Q: What does r2SCAN-D4//ωB97X-D3(BJ) give for the gas-phase ion-pair formation e⁻ + SnCl2(OMe2) → SnCl2⁻ + Me2O⁺ + e⁻ (remark: not checked against measurements)?
A: The thermochemical threshold at 0 K is 8.55 eV.

Q: What does PBE0-D3(BJ)//ωB97X-D3(BJ) give for the gas-phase ion-pair formation e⁻ + In(OSiH3) → In⁺ + SiH3O⁻ + e⁻ (remark: not checked against measurements)?
A: The thermochemical threshold at 0 K is 7.03 eV.

Q: What does CCSD(T)//ωB97X-D3(BJ) give for the gas-phase ion-pair dissociation e⁻ + PtF4 → PtF3⁺ + F⁻ + e⁻ (remark: not checked against measurements; a ground state's spin is unsure)?
A: The thermochemical threshold at 0 K is 11.28 eV.

Task: estimate the CCSD(T)//ωB97X-D3(BJ) result for the gas-phase dissociative electron attachment e⁻ + Mg(OH)(OiPr) → Mg(OiPr) + OH⁻ (remark: not checked against measurements).
Answer: thermochemical threshold at 0 K 2.93 eV

Q: What does B2GP-PLYP-D3(BJ)//ωB97X-D3(BJ) give for the gas-phase ion-pair dissociation e⁻ + HfF2(OH)2 → HfF(OH)2⁺ + F⁻ + e⁻ (remark: not checked against measurements)?
A: The thermochemical threshold at 0 K is 10.48 eV.

Q: What does PBE0-D3(BJ)//ωB97X-D3(BJ) give for the gas-phase dissociative electron attachment e⁻ + GaMe2(NEt2) → GaMe(NEt2)⁻ + CH3 (remark: not checked against measurements)?
A: The thermochemical threshold at 0 K is 1.99 eV.

Q: What does B2GP-PLYP-D3(BJ)//ωB97X-D3(BJ) give for the gas-phase ion-pair formation e⁻ + SnCl(NMe2)2 → Sn(NMe2)2⁺ + Cl⁻ + e⁻ (remark: not checked against measurements)?
A: The thermochemical threshold at 0 K is 5.76 eV.

Task: estimate the B2GP-PLYP-D3(BJ)//ωB97X-D3(BJ) result for the dissociative (e,2e) reaction of gas-phase MoHCl3 leading to neutral MoCl3 and the H⁺ ion (remark: not checked against measurements).
Answer: thermochemical threshold at 0 K 15.95 eV

Q: What does CCSD(T)//ωB97X-D3(BJ) give for the gas-phase dipolar dissociation e⁻ + MnBr(CO) → MnBr⁻ + CO⁺ + e⁻ (remark: not checked against measurements; spin-contaminated)?
A: The thermochemical threshold at 0 K is 12.89 eV.

Q: What does B2GP-PLYP-D3(BJ)//ωB97X-D3(BJ) give for the gas-phase dissociative ionization e⁻ + PtOCl → PtCl⁺ + O + 2 e⁻ (remark: not checked against measurements; a ground state's spin is unsure)?
A: The thermochemical threshold at 0 K is 13.42 eV.

Task: estimate the r2SCAN-D4//ωB97X-D3(BJ) result for the reaction RhF(OH)(g) + e⁻ → RhF⁻(g) + OH(g) (remark: not checked against measurements; a ground state's spin is unsure; an electronic state is unsure).
Answer: thermochemical threshold at 0 K 2.14 eV

Task: estimate the ωB97M-V//ωB97X-D3(BJ) result for the reaction Ru(OAc)3(g) + e⁻ → Ru(OAc)2⁻(g) + OAc(g) (remark: not checked against measurements).
Answer: thermochemical threshold at 0 K 2.22 eV

Task: estimate the ωB97M-V//ωB97X-D3(BJ) result for the dissociative (e,2e) reaction of gas-phase HOCO leading to neutral C(OH) and the O⁺ ion (parent molecule: hydroxyformyl radical) (remark: not checked against measurements).
Answer: thermochemical threshold at 0 K 20.34 eV

Q: What does PBE0-D3(BJ)//ωB97X-D3(BJ) give for the gas-phase dissociative ionization e⁻ + MgH(iPr) → Mg(iPr)⁺ + H + 2 e⁻ (remark: not checked against measurements)?
A: The thermochemical threshold at 0 K is 9.04 eV.

Q: What does B2GP-PLYP-D3(BJ)//ωB97X-D3(BJ) give for the gas-phase dissociative ionization e⁻ + SiH3(iPr) → SiH3⁺ + iPr + 2 e⁻ (remark: not checked against measurements)?
A: The thermochemical threshold at 0 K is 11.37 eV.

Task: estimate the CCSD(T)//ωB97X-D3(BJ) result for formation of the ion–neutral complex SnH2⁺ from SnH2Cl by electron impact in the gas phase (other products: Cl + 2e⁻) (remark: not checked against measurements).
Answer: thermochemical threshold at 0 K 10.52 eV